First-principles data

1. Ni₃Pt₅Co₂(100) surface in C2/m, monoclinic, 12.2 Å thick layer: PET-OMat-S (machine-learned potential) surface energy 2.35 J/m²
2. GaS(100) surface in Pnnm, orthorhombic, 10.4 Å thick layer: AM05 (remark: doubtful: it includes the strain energy of another functional's geometry) surface energy 0.08 J/m²
3. Mo₂WGe₆(010) surface in Immm, orthorhombic, 16.4 Å thick layer: HSE06 (remark: doubtful: it includes the strain energy of another functional's geometry) surface energy 1.82 J/m²
4. Ga₂CuRu(110) surface in P4/mmm, tetragonal, 8.8 Å thick layer: SevenNet-l3i5 (machine-learned potential) surface energy 1.07 J/m²
5. ScBiO3 in P21/c, (001) surface, 3.8 Å film: TM (remark: doubtful: it includes the strain energy of another functional's geometry) surface energy 0.62 J/m²
6. ordered Hg₀.₄Zn₀.₆Te(112̄0) surface in R3m, rhombohedral, 4.4 Å thick layer: r2SCAN+D3(BJ) (remark: doubtful: it includes the strain energy of another functional's geometry) surface energy 0.28 J/m²
7. HCoO₂(101̄0) surface in R3̄m, rhombohedral, 6.6 Å thick layer: LDA (remark: doubtful: it includes the strain energy of another functional's geometry) surface energy 2.64 J/m²
8. Ga₄BAs₄Sb(112̄0) surface in R3m, rhombohedral, 5.9 Å thick layer: HISS (remark: doubtful: it includes the strain energy of another functional's geometry) surface energy 0.54 J/m²
9. bcc V(101̄1) surface, 10.2 Å thick layer: MEAM (force field) surface energy 2.61 J/m²; vs lab value: V (bcc, Im-3m): mean surface energy = 2.5 J/m²
10. AgAu₅(101̄0) surface in P6̄2m, hexagonal, 8.6 Å thick layer: HSE06 (remark: doubtful: it includes the strain energy of another functional's geometry) surface energy 1.02 J/m²
11. Ca₄N₂ClI(112̄0) surface in R3̄m, rhombohedral, 5.5 Å thick layer: r2SCAN+SOC (remark: doubtful: it includes the strain energy of another functional's geometry) surface energy 0.90 J/m²
12. LaCaAsSe(112̄0) surface in R3m, rhombohedral, 12.8 Å thick layer: r²SCAN surface energy 1.02 J/m²